crystal	case	method	remark	result
CCHCCHCO(ads) on Ru(0001)	-	rev-vdW-DF2	-	net adsorbate charge (Bader partitioning of the electron density) -1.39 e; change in work function due to adsorption of one adsorbate per 1.02 nm² -0.18 eV; highest unscaled harmonic adsorbate frequency ω_max 3001 cm^-1
interstitial F atom at the coincidence interface formed by the Al3Sc(111) and Ru(0001) surfaces	one solute atom per 0.87 nm², matched at 3:13 surface cells, rotated by 16.1°, Ru strained by 2.7% and 2.7%	DFT (r2SCAN)	not checked against measurements; an idealized interface, with no sites tried inside the Ru; the conductor would break within itself first	energy to move a solute from an interstitial site in bulk Al3Sc to the Al3Sc fracture surface (negative if bound) -2.56 eV
gas-phase ligand exchange between IrH(CO)4 and AlCl3 to form IrCl(CO)4 and AlHCl2	-	CCSD(T)//ωB97X-D3(BJ)	not checked against measurements	enthalpy change from reactants to products at 298 K 151.8 kJ mol⁻¹
SiH2Cl adsorbed on Ru/Si-terminated CsCl-type RuSi(110)	-	RPBE//rev-vdW-DF2	the same calculation in rev-vdW-DF2 missed its lab check	formation energy (gas-phase references: SiH4, HCl, H2) -1.51 eV
Al3Sc	close-packed ledge of type A, with a fourfold microfacet, on (111)-oriented surfaces, L12 structure, unreconstructed, one layer high, from the vicinal (112) surface with terraces 6.7 Å wide, lowest-energy edge termination in PBEsol at midway chemical potentials, whose least coordinated atom is Sc with 7 neighbours, with 0.33 more Sc atoms per period than the crystal and its terraces would have	LDA on rescaled PBEsol geometries	such dipoles came out smaller than the few measured ones	step dipole moment per repeat unit (positive when it reduces the work function) 0.507 D
the gas-phase dissociative ionization e⁻ + SnMe3(CH2Ph) → SnMe3 + CH2Ph⁺ + 2 e⁻	-	ωB97M-V//ωB97X-D3(BJ)	not checked against measurements	thermochemical threshold E_th(0 K) 9.71 eV
SiH3(NMe2) adsorbed on amorphous SiO2 with 4.1 Si-CH3 per nm²	coverage 0.69 per nm², intact	r²SCAN+rVV10	one small patch, and a learned potential made the glass	shortest nonbonded Si···O distance between adsorbate Si and surface O 3.20 angstrom; largest Si-H bond length change, adsorbed minus free molecule -0.014 angstrom
step Ti(C2H5)F3* + H* → TiF3* + C2H6* on the Al-terminated γ-TiAl(110) surface	-	harmonic transition-state theory on optB88-vdW//rev-vdW-DF2	the same calculation in rev-vdW-DF2 missed its lab check on barriers; a much lower path may exist	log10(k_f/s⁻¹) at 200 °C, per site at unit coverages 1.0; log10(k_f/s⁻¹) at 300 °C, per site at unit coverages 3.3; log10(k_f/s⁻¹) at 400 °C, per site at unit coverages 4.9; log10 of the backward rate constant in site⁻¹ s⁻¹ at 300 °C and unit coverages 5.4
diamond (C)	substitutional Zn (ZnC), charge +1, 3 unpaired electrons, no free-carrier scattering, 1e20 defects/cm³	PBEsol (partly with r²SCAN force constants) + T-matrix and Boltzmann transport	the same calculation in r2SCAN missed its lab check on dopants that give free carriers; leaves out scattering by the defect's spin or reorientation; from a small supercell, whose images affect the defect strongly	300 K lattice thermal conductivity with phonon MFPs boundary-limited to 20 nm 64.9 W/m-K; 300 K lattice thermal conductivity with phonon MFPs boundary-limited to 100 nm 178 W/m-K; 300 K lattice thermal conductivity with phonon MFPs boundary-limited to 1000 nm 343 W/m-K
reactant adduct in the vapor-phase ligand-exchange step ScBr3 + SiH2Cl2 → ScBr2Cl + SiH2BrCl	singlet	r²SCAN-D4//ωB97X-D3(BJ)	not checked against measurements	enthalpy minus the summed enthalpies of the isolated reactants, all at 298 K -65.7 kJ mol⁻¹
gaseous ZnMe(hmds)⁻	doublet, anion of: (bis(trimethylsilyl)amido)(methyl)zinc	ωB97X-D3(BJ)	the ion is at best metastable	stockholder (Hirshfeld) charge on Zn 0.12 e; Hirshfeld (stockholder) charge of the coordinated methyl group -0.39 e; Hirshfeld charge on the bis(trimethylsilyl)amido ligand -0.74 e; Zn Hirshfeld spin population 0.66; Hirshfeld spin population of the methyl group 0.14; Hirshfeld spin population on the bis(trimethylsilyl)amido ligand 0.20
amorphous indium gallium zinc oxide with an atomic ratio of In:Ga:Zn = 3:1:2	O atom (bonded to 4 In at 2.15 to 2.25 Å), defect-free, quenched sample 1	r²SCAN with semicore states	such values missed their lab check; a learned potential made the glass	NQCC C_Q for ¹⁷O -2.87 MHz
low-density amorphous InGaZnO4 (4.75 g/cm³)	O atom (of a hydroxyl; neighbours Zn at 2.02 Å (which has 4 O), Zn at 2.12 Å (4 O), In at 2.15 Å (5 O); H at 0.978 Å; 0.98 Å from the defect) at interstitial H (charge +1; as a hydroxyl; nearest metals Zn at 2.3 Å, Zn at 2.4 Å, In at 2.6 Å, Zn at 2.7 Å and Ga at 2.9 Å)	LAK on r²SCAN geometries	such values missed their lab check; a learned potential made the glass	NQCC C_Q for ¹⁷O -5.97 MHz; asymmetry η_Q of the quadrupole coupling tensor 0.59
GaN	Cr interstitial (Cr_i)	DD-RSH-CAM	a lower state may be missing; less sure for a partly filled d or f shell; this method missed its lab check	E(2+/3+) - E_VBM 1.58 eV; E_CBM - E(2+/3+) 2.05 eV; E(+/2+) - E_VBM 3.00 eV; E_CBM - E(+/2+) 0.63 eV
atomic Cl adsorbed on Si-terminated tetragonal MoSi2(112) precovered with 9.7 N per nm²	1.24 nm² cell	r²SCAN+rVV10//rev-vdW-DF2	the same calculation in rev-vdW-DF2 missed its lab check on clean surfaces; the surface itself rearranges; the layer has a lower arrangement that the search missed; may include a further rebuilding of the surface	adsorption energy ΔE_ads (exothermic negative) -4.24 eV; ΔE_ads relative to the clean surface (positive = weaker adsorption) -0.37 eV
m-HfO2	N substitutional on O (NO), on the O site with 3 Hf neighbours at a mean 2.08 Å, net spin 0 μB at charge +5 and 1 μB at charge +4	HISS	it has rearranged away from the named sites; an unsure charge correction; the host also self-traps holes; such barriers missed their lab check, and real ones can be far lower	classical barrier for hole capture at charge state +4 (configuration-coordinate diagram) 0.08 eV; Marcus barrier for hole capture in charge state +4 0.08 eV